Simulation summary

At the r2SCAN+D3(BJ) level, ZnTeCl (P2_1/m) shows an average Te-site bond length (4 nearest neighbors) of 2.800 Å.
At the DFT (PBEsol) level, Li3Cu4NbO8 (C2/m) shows a calculated energy gap of 0.00 eV.
At the vdW-DF-cx level, BiSbGa2Te6 (Pm) (-2.25% uniaxial strain along [010]) shows an average DOS within approximately ±0.2 eV of the Fermi level of 0.359 states/eV per atom.
According to TPSS, TiSnS4 (P-3m1) has a calculated Eg^dir of 0.582 eV.